LaHO₂ in P2₁/m, #11 / r2SCAN / lattice constant a 4.443 Å / unit-cell edge length b 3.935 Å / unit-cell edge length c 6.413 Å / calculated density 5.335 g/cm³ / mean nearest-neighbour (NN) spacing 1.684 Å / angle β between the conventional lattice vectors a and c 107.3 ° [experiment: density 5360 kg/m³ (monoclinic)]
fcc calcium / PBEsol / lattice constant a 5.456 Å / calculated density 1.639 g/cm³ / mean nearest-neighbour (NN) spacing 3.858 Å / average distance from Ca to its 12 nearest neighbors 3.858 Å [experiment: a = 5.588 Å (fcc), density 1.54 g/cm³ (given as relative density)]
Zn₂AsBr, sheet, two monolayers in the same orientation, bromine above arsenic / PBE+D3(BJ) / lattice constant a 4.116 Å / mean nearest-neighbour (NN) spacing 2.447 Å / thickness between the outermost atoms 10.88 Å / centre-to-centre interlayer spacing 7.265 Å
WSSe, sheet, two monolayers in the same orientation, sulfur above selenium / PBE+D3(BJ) / lattice constant a 3.217 Å / mean nearest-neighbour (NN) spacing 2.454 Å / thickness between the outermost atoms 10.10 Å / centre-to-centre interlayer spacing 6.837 Å
antifluorite Mg2Ge in Fm-3m / r2SCAN / lattice constant a 6.354 Å / calculated density 3.139 g/cm³ / mean nearest-neighbour (NN) spacing 2.751 Å / average distance from Ge to its 8 nearest neighbors 2.751 Å [experiment: a = 6.39 Å, density 3.09 g/cm³ (298 K)]
hafnium diselenide, sheet, bilayer, parallel stacking, Se above subsurface Se / PBE+D3(BJ) / lattice constant a 3.721 Å / mean nearest-neighbour (NN) spacing 2.669 Å / thickness between the outermost atoms 9.274 Å / centre-to-centre interlayer spacing 6.105 Å
PbSnF2I2 in P4mm / rev-vdW-DF2 / lattice constant a 4.179 Å / unit-cell edge length c 8.962 Å / calculated density 6.554 g/cm³ / mean nearest-neighbour (NN) spacing 2.802 Å / average distance from Pb to its 4 nearest neighbors 2.568 Å
NbTaC in P3m1, #156 / PBE / lattice constant a 3.128 Å / unit-cell edge length c 4.972 Å / calculated density 11.27 g/cm³ / mean nearest-neighbour (NN) spacing 2.195 Å / average distance from Nb to its 3 nearest neighbors 2.198 Å
vanadium disulfide, sheet, 2L, θ = 180°, S atop V / PBE+D3(BJ) / lattice constant a 3.136 Å / mean nearest-neighbour (NN) spacing 2.343 Å / thickness between the outermost atoms 8.840 Å / centre-to-centre interlayer spacing 5.854 Å
AlCrNbC in P6₃mc, #186 / LDA / lattice constant a 2.957 Å / unit-cell edge length c 13.06 Å / calculated density 6.173 g/cm³ / mean nearest-neighbour (NN) spacing 2.172 Å / average distance from Nb to its 3 nearest neighbors 2.154 Å
tantalum(IV) sulfide, sheet, two monolayers in the same orientation, sulfur above tantalum / PBE+D3(BJ) / lattice constant a 3.305 Å / mean nearest-neighbour (NN) spacing 2.469 Å / thickness between the outermost atoms 9.120 Å / centre-to-centre interlayer spacing 5.980 Å
ordered Mg₀.₅Cd₀.₅Se in I-42d, #122 / PBEsol / lattice constant a 6.001 Å / unit-cell edge length c 12.06 Å / calculated density 4.507 g/cm³ / mean nearest-neighbour (NN) spacing 2.585 Å / average distance from Se to its 4 nearest neighbors 2.603 Å
ZrAsBr, sheet, two monolayers in the same orientation, arsenic above bromine / PBE+D3(BJ) / lattice constant a 3.778 Å / mean nearest-neighbour (NN) spacing 2.691 Å / thickness between the outermost atoms 10.04 Å / centre-to-centre interlayer spacing 6.751 Å
indium monosulfide, sheet, 2L, θ = 180°, S atop In / PBE+D3(BJ) / lattice constant a 3.872 Å / mean nearest-neighbour (NN) spacing 2.532 Å / thickness between the outermost atoms 13.28 Å / centre-to-centre interlayer spacing 8.102 Å
ordered In₀.₅Ga₀.₅S, sheet / PBE+D3(BJ) / lattice constant a 3.728 Å / mean nearest-neighbour (NN) spacing 2.446 Å / thickness between the outermost atoms 4.949 Å
TiSeTe, sheet, two layers, parallel, Se over Ti / PBE+D3(BJ) / lattice constant a 3.570 Å / mean nearest-neighbour (NN) spacing 2.609 Å / thickness between the outermost atoms 9.818 Å / centre-to-centre interlayer spacing 6.495 Å